Computed values

MoO₉W₂ (space group P3̄m1, no. 164), biaxial ε∥ = +1.2%, (112̄0) plane by r²SCAN (remark: doubtful) => hole effective mass (harmonic mean over directions) 1.772 m₀
Mo₃Te₈W (space group Imm2, no. 44), ε_biax = +2% in the (010) plane, all other strains zero by r²SCAN+rVV10 => hole effective mass (harmonic mean over directions) 1.203 m₀, average in-plane stress (σxx + σyy)/2 (tensile > 0) 2.993 GPa
stannite Cu₂HgSe₄Sn (space group I4̄2m, no. 121), +4.5% axial strain in the [001] direction by GGA-PBEsol => ΔE vs. the undeformed cell 5.148 meV/atom
MoS₃TeV (space group P3m1, no. 156), biaxial ε∥ = -1.2%, (0001) plane by PBE+D3(BJ) => mean atomic volume 17.9 A^3/atom
AlAs₄GaIn₂ (space group R3m, no. 160) by GGA-PBEsol => formation energy per atom -0.26 eV per atom
Al₂Co (space group P3̄m1, no. 164) by EAM (force field) (remark: doubtful: it relaxed to a cell whose proportions differ from the given one's by over 8%) => mean atomic volume 14.6 A^3/atom
Ga3ScO6 (space group Cm), -3.6% biaxial strain in the (001) plane, other dimensions held by GGA-PBEsol => ΔE vs. the undeformed cell 36.06 meV/atom, average in-plane stress (σxx + σyy)/2 (tensile > 0) -14.49 GPa
CdZnSeTe (space group R3m), -1.2% biaxial strain in the (10-10) plane by Stillinger-Weber (force field) => ΔE vs. the undeformed cell 2.406 meV/atom, average in-plane stress (σxx + σyy)/2 (tensile > 0) -1.169 GPa